{"compound": "Cu2MgBa", "space_group": "P6_3/mmc, hexagonal", "method": "GGA-PBEsol", "lowest Γ-point phonon frequency excluding acoustic modes (imaginary reported as negative) [cm⁻¹]": 41.09}
{"compound": "Al4Cu2Ir2Ru", "space_group": "I-4m2, tetragonal", "system": "(100) slab, 4.0-Å-thick slab", "method": "GGA-PBEsol", "mean density of states in a window of roughly ±0.2 eV centred on EF [states/eV per atom]": 0.548}
{"compound": "La2Pt3NiIn2", "space_group": "P3m1", "system": "(11-20) surface, 9.1 Å film", "method": "optB88-vdW", "remark": "doubtful: it includes the strain energy of another functional's geometry", "surface energy per unit area [J/m²]": 1.20}
{"compound": "Al5GaAg", "space_group": "P4/mmm, tetragonal", "method": "WC", "mean density of states in a window of roughly ±0.4 eV centred on EF [states/eV per atom]": 0.382}